Calculations on C15H14O6 (space group P21) with r2SCAN+rVV10 yield a nearest neighbours (C–H) of 1.08 Å, a nearest neighbours (C–O) of 1.21 Å and a nearest neighbours (C–C) of 1.33 Å.
Calculations on Fr2LiSe4Ta (space group Fddd, orthorhombic) with r2SCAN+rVV10 yield a nearest neighbours (Ta–Se) of 2.40 Å, a nearest neighbours (Li–Se) of 2.54 Å and a nearest neighbours (Fr–Se) of 3.74 Å.